First-principles data

[r2SCAN meta-GGA] rock-salt lithium bromide [Fm-3m, #225]: B_0 = 28 GPa; vs lab value: bulk modulus = 23.8 GPa
[PET-OMat-S (machine-learned potential)] Al2In3P5 [R3m, #160]: B_0 = 67 GPa
[PET-OMat-S (machine-learned potential)] Li4PbSe2I2 [P4/mmm]: B_0 = 23 GPa
[PET-MAD-S 1.6 (machine-learned potential)] As3Ga2In2Sb [Pm, #6]: B_0 = 54 GPa